crystal; symmetry; case; theory; remark; formation enthalpy [eV]
ordered Ge0.25Si0.75O2; Cmmm, No. 65; neutral O-site vacancy (site 2 of 3), vs. pure elements, 24 atoms/cell; r²SCAN; -; 5.71
ordered TaAs0.5P0.5; Imm2, No. 44; neutral As-on-Ta antisite defect (next to 2 As and 4 P), vs. pure elements, 36 atoms/cell; PET-MAD-S 1.6 (machine-learned potential); -; 3.37
ordered MoS0.25Se1.75; P3m1, No. 156; neutral Se-site vacancy (site 1 of 7), vs. pure elements, 36 atoms/cell; rev-vdW-DF2; -; 2.89
WNbS3Se; P3m1, No. 156; neutral W self-interstitial, vs. pure elements, 24 atoms/cell; GGA-PBE; doubtful: it includes the strain energy of another functional's geometry; 0.84
K4ZnAs2; R-3m; neutral K vacancy (10-fold site), 28-atom cell, from the pure elements; GGA-PBEsol; -; 1.78
GeSi4C4Sn; P3m1; neutral C vacancy (site 3 of 4), 30-atom cell, from the pure elements; GGA-PBEsol; -; 2.66
ordered Mg0.75Cd0.25Cu2; P-4m2, No. 115; neutral Cu-on-Mg antisite defect (next to 12 Cu and 4 Mg), vs. pure elements, 24 atoms/cell; LAK; doubtful: it includes the strain energy of another functional's geometry; 0.55
BeSO4; I-4, No. 82; neutral interstitial F atom, vs. pure elements, 30 atoms/cell; SevenNet-l3i5 (machine-learned potential); -; 0.68
In2Zn3S6; P3m1, No. 156; neutral In-site vacancy (6-fold site), vs. pure elements, 33 atoms/cell; r²SCAN+D3(BJ); -; 5.45
BiSbTe3; -; neutral Te-on-Bi antisite defect in a sheet, vs. pure elements, 20 atoms/cell; r²SCAN; doubtful: it includes the strain energy of another functional's geometry; 1.39
ordered Ga0.75Al0.25P0.875As0.125; P3m1, No. 156; neutral Al-site vacancy (next to 4 P), vs. pure elements, 48 atoms/cell; DFT-LDA; doubtful: it includes the strain energy of another functional's geometry; 5.07
ordered Ge1.5Si1.5N4; P31c, No. 159; neutral Ge self-interstitial, vs. pure elements, 28 atoms/cell; SCAN; doubtful: it includes the strain energy of another functional's geometry; 4.79
ordered Sn0.5Ge0.25Si0.25O2; P2/m, No. 10; neutral Si-on-Ge antisite defect, vs. pure elements, 48 atoms/cell; revTPSS; doubtful: it includes the strain energy of another functional's geometry; -2.78
Cd5ZnS3Se3; P3m1; neutral S vacancy (site 1 of 3), 48-atom cell, from the pure elements; r²SCAN; -; 3.03
ordered Si0.5Ge0.5; Cm, No. 8; neutral Ge-site vacancy (site 1 of 6), in the germanium-rich limit, using a cell of 36 atoms; PET-OMAD-S (machine-learned potential); -; 2.63
hcp Ru; P63/mmc; neutral O interstitial, 36-atom cell, from the pure elements; PW91; doubtful: it includes the strain energy of another functional's geometry; 1.81
Ni5Pt3Si8; Cm, No. 8; neutral Ni-site vacancy (site 4 of 4), vs. pure elements, 32 atoms/cell; r²SCAN; doubtful: it includes the strain energy of another functional's geometry; 1.62
Ni3Co4Fe; P-4m2, No. 115; neutral Ni-on-Fe antisite defect, vs. pure elements, 32 atoms/cell; GGA-PBEsol; -; 0.24
Co2PtSi6; Immm, No. 71; neutral Si-site vacancy (9-fold site), vs. pure elements, 36 atoms/cell; PET-OMat-S (machine-learned potential); -; 1.30
NiCo4Si10; C2/m, No. 12; neutral Si-site vacancy (site 3 of 5), vs. pure elements, 45 atoms/cell; DFT-LDA; doubtful: it includes the strain energy of another functional's geometry; 2.79
WTiLi2O6; R3, No. 146; neutral W-site vacancy, vs. pure elements, 40 atoms/cell; GGA-PBE; -; 12.33
ordered Mg0.5Cd0.25Zn0.25Te; Cm, No. 8; neutral Te-site vacancy (next to 3 Mg and 1 Zn), vs. pure elements, 32 atoms/cell; r²SCAN; -; 3.85
ZrNi2; Fd-3m; neutral Ni-on-Zr antisite, 24-atom cell, Ni-rich; MACE-MPA-0 (machine-learned potential); -; -1.40
ordered In0.5Ga0.5S0.5Se0.5; P-6m2, No. 187; neutral S-site vacancy, vs. pure elements, 32 atoms/cell; PET-OMat-S+D3(BJ) (machine-learned potential); -; 2.38
NiAs-type BiPt; -; neutral Bi self-interstitial, in the platinum-rich limit, using a cell of 32 atoms; GGA-PBEsol; doubtful: it includes the strain energy of another functional's geometry; 4.08
ZnTe; P63mc, No. 186; neutral Zn-site vacancy (site 1 of 3), in the tellurium-rich limit, using a cell of 36 atoms; PET-OMAD-S (machine-learned potential); -; 1.30
WTaC2; Pmm2, No. 25; neutral Ta-site vacancy, vs. pure elements, 32 atoms/cell; rev-vdW-DF2; doubtful: it includes the strain energy of another functional's geometry; 5.35
zinc-blende GaAs; -; neutral As-on-Ga antisite defect, in the gallium-rich limit, using a cell of 32 atoms; WC; -; 2.65
ordered In0.25Ga0.75Te0.25Se0.75; P3m1, No. 156; neutral Ga-site vacancy (site 3 of 3), biaxial ε∥ = +2%, (0001) plane in the ordered lattice's basis, cell size 32 atoms, μi at pure-element values; DFT-LDA; doubtful: it includes the strain energy of another functional's geometry; 2.71
ordered Mo0.5W0.5O3; P4mm, No. 99; neutral Mo-site vacancy, vs. pure elements, 32 atoms/cell; GGA-PBE; -; 15.40
Pb3STe2; I4/mmm, No. 139; neutral interstitial O atom, vs. pure elements, 30 atoms/cell; SevenNet-l3i5 (machine-learned potential); -; -0.38
ordered Ba0.25Sr0.75F2; Pm-3m, No. 221; neutral F-site vacancy, vs. pure elements, 24 atoms/cell; SevenNet-l3i5 (machine-learned potential); -; 6.19